r2SCAN+rVV10 gives BeP2O4F4 [I4_122] a density of 1.28 g/cm³, an energy above competing phases of 6 meV/atom and a cohesive energy of 5.09 eV/atom.